Simulation summary

PBEsol gives ScGa2Al2N5 [R3m] a conduction-band effective mass of 0.24 m_0.
PBE predicts that Mg<sub>2</sub>SnSiN<sub>4</sub> [I-4] (under uniaxial strain of +1.6% in the [001] direction, other dimensions fixed) has a conduction-band effective mass of 0.24 m_0.
revPBE predicts that LiBiZr<sub>2</sub>O<sub>6</sub> [P4/mmm] has a conduction-band effective mass of 0.47 m_0.
PBE+D3 predicts that Zn4SbB3O10 [Cm] has a conduction-band effective mass of 0.88 m_0.